DFT (PBEsol) predicts that AuGa2 (space group I4/mcm) has a density of states within about 0.2 eV of the Fermi energy of 0.323 states/eV per atom.
PBE+D3(BJ) gives hexagonal MoNbS4 (space group P-6m2, No. 187) a density of states within about 0.2 eV of the Fermi energy of 0.429 states/eV per atom.
RPBE predicts that KCo2Se2 (space group I4/mmm) (at 1.5 GPa) (remark: doubtful: it relaxed to a cell whose proportions differ from the given one's by over 8%) has a mean atomic volume of 21 Å³/atom.
DFT (PBEsol) predicts that rhombohedral AuAgBr2 (space group R3m, No. 160) has a mean atomic volume of 28 Å³/atom.